DFT results

With r²SCAN+rVV10, we obtain for TlGaZrCl6 (P-31c) an energy above the hull (EAH) of 69 meV atom⁻¹, a cohesive energy of 3.79 eV atom⁻¹, a ρ of 3.49 g cm⁻³ and an energy of formation including the spin-orbit interaction of -1.631 eV atom⁻¹. With r²SCAN+rVV10, we obtain for AgPb2Cl5 (No. 15) an energy above the hull (EAH) of 6 meV atom⁻¹, a cohesive energy of 3.25 eV atom⁻¹, a ρ of 5.79 g cm⁻³ and an energy of formation including the spin-orbit interaction of -1.178 eV atom⁻¹.